DFT results

Na3AuTe (space group P4/nmm) / r2SCAN+rVV10 / average volume per atom: 27.2 A^3/atom
Li8ZrO6 (space group No. 148) / HSE06 / calculated electronic band gap: 6.65 eV
ReB2-type ruthenium diboride (space group No. 194) / r2SCAN / magnetic moment per atom: 0.00 μ_B/atom
LiBaLuS3 (space group Cmcm) / HSE06+D3 / average volume per atom: 21.7 A^3/atom
Cs3TlF6 (space group No. 225) / r2SCAN / theoretical density: 4.94 g/cm^3 / E_hull (compound itself excluded from the hull): 28 meV atom⁻¹ / cohesive energy: 3.56 eV atom⁻¹
Tl2Ba3I8 (space group P1) / r2SCAN+rVV10 / magnetic moment per atom: 0.00 μ_B/atom
NaPtH2 (space group No. 123) / PBEsol / intrinsic resistivity at 300 K: 3.6 micro-ohm cm
RbCu3S2 (space group No. 12) / r2SCAN+rVV10 / hole effective mass in the heaviest direction: 17.46 m0 / VB1–VB2 splitting at the VBM: 0.34 eV / smallest vertical gap to the next band up among states near the conduction band edge: 0.61 eV / minimum energy spacing between the highest and second-highest valence bands near the band edge: 0.01 eV / max(⟨m_e*⟩, ⟨m_h*⟩): 0.82 m0 / electron–hole directional contrast: 13.2
AgSbO3 (silver metaantimonate) (space group No. 167) / r2SCAN / calculated electronic band gap: 0.19 eV; vs lab value: AgSbO3 (phase not stated): band gap 2.58 eV
ordered MnSe0.5S0.5 (space group No. 166) / r2SCAN / CBM effective mass: 1.46 m0
CsTlO (space group C2/m) / G0W0 with spin-orbit coupling / calculated electronic band gap: 2.72 eV
Li2BeF4 (dilithium tetrafluoroberyllate) (space group No. 121) / HSE06 / calculated min. direct gap: 10.38 eV